Computed values

When a ZrO₂(010) slab [Pbcn, no. 60] is calculated with r2SCAN, the γ_surf is 1.32 J/m2. As measured, ZrO2 (amorphous) has a mean surface energy of 0.5 J/m² (surface in air, drop solution calorimetry).
We ran r2SCAN on a SrBeF₄(001) slab [Cmcm, no. 63] and found that its γ_surf is 0.40 J/m2.
When the (113) surface of TiTaFe4Al2 [P4/mmm] is calculated with r2SCAN, the γ_surf is 2.41 J/m2.
When a Li₁₀Zn₈N₉(0001) slab [P31m, no. 157] is calculated with r2SCAN, the γ_surf is 0.77 J/m2.